DFT results

Calculations on Sn2FeO2Cl2 (C2/m) with r2SCAN+U+rVV10 yield a maximum integrated spin magnetization within an atomic sphere of 3.37 μB.